Computed values

C16 Zr2Ni, Pt_{Ni}, 25% Pt substitution by GGA-PBEsol -> density of states within about 0.4 eV of the Fermi level 1.200 states/eV per atom
rhombohedral GaAl3N2As2 [No. 160], Si_{N} (next to 3 Al and 1 Ga), 1/8 substitution by SCAN -> density of states within about 0.4 eV of the Fermi level 0.116 states/eV per atom
hexagonal Cu2Cd5 [No. 194], V_{Cu}^{0} (12-fold site), cell size N_atoms = 28 by vdW-DF -> density of states within about 0.4 eV of the Fermi level 0.276 states/eV per atom
hexagonal titanium monoarsenide (TiAs) [No. 194] by r²SCAN -> density of states within about 0.4 eV of the Fermi level 0.486 states/eV per atom
orthorhombic TiTa2NbC4 [No. 65], B_{C} (next to 1 Nb, 4 Ta and 1 Ti), 25% B substitution by GGA-PBE -> density of states within about 0.4 eV of the Fermi level 0.320 states/eV per atom
C15 HfW2 [No. 227], Hf_{W}^{0}, cell size N_atoms = 24 by r²SCAN -> density of states within about 0.4 eV of the Fermi level 0.465 states/eV per atom
NbWSi4 [C2/m], Ga substituting for Si (next to 2 Nb, 5 Si and 3 W), 4.17% Ga by r²SCAN -> density of states within about 0.4 eV of the Fermi level 0.264 states/eV per atom
hexagonal Na6HgSb [No. 187] by GGA-PBEsol -> density of states within about 0.4 eV of the Fermi level 0.370 states/eV per atom
trigonal zirconium ruthenium phosphide (ZrRuP) [No. 157], Cu_{Ru}, 1/9 substitution by GGA-PBE -> density of states within about 0.4 eV of the Fermi level 0.510 states/eV per atom
trigonal Nb2Mo2CN3 [No. 156] by GGA-PBEsol -> density of states within about 0.4 eV of the Fermi level 0.281 states/eV per atom
trigonal IrPtO4 [No. 164], at a (0001) biaxial strain of -1.6% by PBE+D3(BJ) -> density of states within about 0.4 eV of the Fermi level 0.382 states/eV per atom
V2H [I41/amd] by DFT-LDA -> density of states within about 0.4 eV of the Fermi level 0.692 states/eV per atom
anti-CdI2-type ditantalum carbide, V_{C}^{0}, -1.5% biaxial strain in the (0001) plane, 27-atom supercell by GGA-PBEsol -> density of states within about 0.4 eV of the Fermi level 0.397 states/eV per atom
monoclinic Co3NiSi8 [No. 12], V_{Co}^{0} (site 2 of 2), cell size N_atoms = 36 by DFT-LDA -> density of states within about 0.4 eV of the Fermi level 0.251 states/eV per atom
tetragonal GeSiCSn [No. 115] by revPBE (remark: doubtful) -> density of states within about 0.4 eV of the Fermi level 0.206 states/eV per atom
hexagonal nickel monotelluride, Ga_{Ni}, +0.5% (0001) epitaxial strain, dopant fraction 1/16 by rev-vdW-DF2 -> density of states within about 0.4 eV of the Fermi level 0.613 states/eV per atom